Simulation summary

MgCd2Zn3Te6 (space group Pm), neutral Te vacancy (site 2 of 6), 24-atom cell, from the pure elements by rMS-RPBEl (remark: doubtful: it includes the strain energy of another functional's geometry) => formation energy 2.85 eV
In3Al3PAs5 (space group R3), neutral Al interstitial, 24-atom cell, from the pure elements by hybrid DFT (HSE06) (remark: doubtful: it includes the strain energy of another functional's geometry) => formation energy 2.86 eV
tetragonal AlFeLa2O6 (space group I4/m, no. 87), neutral La vacancy, vs. pure elements, 40 atoms/cell by WC (remark: not the ground state; doubtful: it includes the strain energy of another functional's geometry) => formation energy 9.14 eV
orthorhombic C3V4 (space group Cmmm, no. 65), neutral C self-interstitial, carbon-rich, 28 atoms/cell by DFT (r2SCAN) => formation energy -0.98 eV